Computed values

compound; system; theory; work function φ [eV]
Al2Cu intermetallic; (100)-oriented slab, thickness ≈ 13 Å, Ni substituted for the outermost Cu; PBE; 4.29
(100)-oriented orthorhombic Ag3Sn surface; 9.6 Å slab; PBE+D3; 4.42